Simulation summary

MgScInS4 (space group Imma); r²SCAN; valence-band separation Ev1 − Ev2 0.00 eV
monoclinic C₆H₅O₃N (space group #4); r²SCAN+rVV10; valence-band separation Ev1 − Ev2 0.01 eV
monoclinic Cd(NH₃)₂F₂ (space group #12); r²SCAN+rVV10; valence-band separation Ev1 − Ev2 1.22 eV
tetragonal RbLiCdS₂ (space group #119); r²SCAN+rVV10; valence-band separation Ev1 − Ev2 0.07 eV
monoclinic BaAg₂HfF₈ (space group #10); r²SCAN; valence-band separation Ev1 − Ev2 0.29 eV
triclinic BaHf₁₅O₃₁ (space group #1); r²SCAN; valence-band separation Ev1 − Ev2 0.02 eV
triclinic Se₂O₃F₂ (space group #2); r²SCAN+rVV10; valence-band separation Ev1 − Ev2 0.12 eV
monoclinic Tl₃Ho₂ScS₆ (space group #12); r²SCAN+rVV10; valence-band separation Ev1 − Ev2 1.00 eV